Computed values

* TiNbSe₄ (P2/m): vdW-DF3-opt2 volume 21 Å³/atom
* Ge5SSe2Te2 (R3m), +1% biaxial strain in the (0001) plane: DFT (PBEsol) (remark: without LO-TO splitting) highest zone-center phonon frequency 223 cm-1
* Ge3Si (P-6m2): optB86b-vdW (remark: doubtful: it includes the strain energy of another functional's geometry) formation energy 0.0 eV/atom
* TaTi₃ (I4/mmm): hybrid DFT (HSE06) density of states within about 0.2 eV of the Fermi level 1.030 states/eV per atom, mean Fermi velocity 3.985 10⁵ m/s
* WTaNbMo₃ (Cmm2): hybrid DFT (HSE06) computed band gap 0.0 eV
* Cr3Si-type Mo₃Sn: LAK formation energy 0.1 eV/atom
* BiSeBr (P6₃mc), +2.25% biaxial strain in the (0001) plane: rVV10 computed band gap 1.1 eV; vs observed: unstrained BiSeBr (Pnma): optical gap = 1.54 eV (light polarised E perpendicular to c)
* MgMoCu₂ (P4/mmm): BLYP computed band gap 0.0 eV